According to PBE+D4, trigonal Sb₆Te₅Se (P3m1, no. 156) has a volume of 30.3 Å³/atom.

According to r2SCAN meta-GGA, monoclinic Ga₆P₃Sb₂As (Pm, no. 6) has a volume of 23.3 Å³/atom.

At the DFT (PBEsol) level, orthorhombic ZnCdGeO₄ (Pmc2₁, no. 26) shows a volume of 10.7 Å³/atom.

According to DFT (PBEsol), tetragonal ScYN₂ (P4/mmm, no. 123) has a volume of 12.9 Å³/atom.